Simulation summary

Task: estimate the DD-PBE0 on HSE06 geometries result for the fluorine interstitial next to the silicon vacancy (F_i–V_Si) in 4H-SiC (space group P6_3mc) (4H polytype, charge -2, spin 1/2, on the quasi-cubic site of Si, about Cs symmetry, nucleus: C with 4 Si at 1.86 to 1.90 Å, 2.86 Å from the atom with the most spin, mean of 2 alike).
Answer: isotropic ¹³C hyperfine coupling a 15.0 MHz, axial ¹³C hyperfine coupling b (A∥ = a + 2b) 3.95 MHz and net spin on the atom (in its Voronoi cell) 0.035 electrons

Task: estimate the r²SCAN on HSE06 geometries result for fluorine on a lattice site (FC) in C (space group Fd-3m) (charge 0, spin 3/2, about C3v symmetry, nucleus: C with 4 C at 1.48 to 1.56 Å, 1.48 Å from the atom with the most spin, mean of 6 alike) (remark: a state with opposed spins is lower; not HSE06's ground state; in a test radical the isotropic part was over 25% off the all-electron value).
Answer: isotropic ¹³C hyperfine coupling a -9.95 MHz and axial ¹³C hyperfine coupling b (A∥ = a + 2b) 0.50 MHz